| crystal | space group | case | theory | remark | γ_surf [J/m2] |
|---|---|---|---|---|---|
| monoclinic Zn₂Si₂As₃P | C2 | (210) surface plane | r2SCAN+rVV10 | - | 1.00 |
| monoclinic Sc₃Te₂Se₂ | C2/m | (001) surface plane | r2SCAN+rVV10 | - | 0.49 |
| orthorhombic La₃Mg₇In₄ | Immm | (121) surface plane | r2SCAN+rVV10 | - | 1.05 |
| SrSeO4 | P21/c | (010) surface | r2SCAN+rVV10 | - | 0.51 |
| triclinic sodium orthostannate | P1̄ | (110) surface plane | r2SCAN+rVV10 | - | 0.68 |
| orthorhombic Ca₂BiO₄ | Pbam | (011) surface plane | r2SCAN+rVV10 | - | 0.85 |
| cubic Zr₄Pt₂N | Fd3̄m | (311) surface plane | r2SCAN+rVV10 | - | 2.41 |
| tetragonal YCoGa₃Ge | I4mm | (116) surface plane, spin-restricted | r²SCAN | - | 1.24 |
| alpha-La(IO₃)₃ | - | (101) surface plane | r²SCAN | perhaps lowered by a distortion | 0.43 |
| monoclinic AsTeSe₃ | P2₁/m | (110) surface plane | r2SCAN+rVV10 | perhaps lowered by a distortion | 0.14 |
| SmSnBi | Cmcm | (151) surface | r2SCAN+rVV10 | - | 0.99 |
| hexagonal Zr₃Co₂In₃ | P6̄2m | (213̄0) surface plane | r²SCAN | - | 1.63 |